Calculated properties

DFT (PBE) predicts that fluorite CdF2(111) surface (space group Fm-3m, #225) (6.3 Å thick) has a conduction band minimum below the vacuum level of 5.1 eV. In experiments on CdF2 (fluorite, Fm-3m), the electron affinity is 4 eV (single crystal, photoemission yield).

DFT (PBEsol) predicts that a sheet of Bi4Sb2Te4S5 has a conduction band minimum below the vacuum level of 4.9 eV.

WC gives the (100) surface of tetragonal LaVO4 (space group I41/amd) (11.3 Å film) a conduction band minimum below the vacuum level of 4.1 eV.

DFT (PBE) predicts that a (100) thin film of Ga2O3 (≈12 Å thick, Ga → In substitution at the outermost Ga sites) has a conduction band minimum below the vacuum level of 4.5 eV.

WC gives the (11-20) surface of MgCdSSe (space group R3m) (4.2 Å film) a conduction band minimum below the vacuum level of 3.4 eV.

AM05 predicts that the (110) surface of ZrNF (space group F-43m) (5.5 Å film) has a conduction band minimum below the vacuum level of 2.2 eV.

HSE06 hybrid DFT gives orthorhombic ZrTiO4(010) surface (space group P21212, #18) (10.3 Å thick) a conduction band minimum below the vacuum level of 3.3 eV.

SCAN predicts that the (100) surface of In3PAs2 (space group C2) (6.3 Å film) has a conduction band minimum below the vacuum level of 4.6 eV.

PBE+D3(BJ) predicts that an ultrathin sheet of monoclinic BiSb3Se3Te3 (space group Cm, #8) (2L) (remark: doubtful) has a conduction band minimum below the vacuum level of 4.3 eV.

DFT (PBEsol) predicts that trigonal TlGaPAs(11-20) surface (space group P3m1, #156) (6.1 Å thick) has a conduction band minimum below the vacuum level of 4.7 eV.

HSEsol gives orthorhombic CrCS(100) surface (space group Pmn21, #31) (4.3 Å thick) (remark: doubtful: this k-mesh is coarse for a metal) a conduction band minimum below the vacuum level of 4.1 eV.

DFT-LDA predicts that a sheet of SnPtS4 (space group C2/m) (3 layers) has a conduction band minimum below the vacuum level of 5.4 eV.

r2SCAN+rVV10 gives monoclinic TaVO5(010) surface (space group P21/m, #11) (3.7 Å thick) a conduction band minimum below the vacuum level of 4.9 eV.

LAK predicts that a (110) film of InN (about 11 Å thick, with Ga for the outermost In) has a conduction band minimum below the vacuum level of 5.1 eV.

PBE+D3(BJ) predicts that a sheet of SnPt2SSe5 (space group Cm) (2 layers) (remark: doubtful) has a conduction band minimum below the vacuum level of 4.8 eV.

r2SCAN meta-GGA predicts that trigonal MgZnSSe(11-20) surface (space group P3m1, #156) (8.0 Å thick) has a conduction band minimum below the vacuum level of 3.2 eV.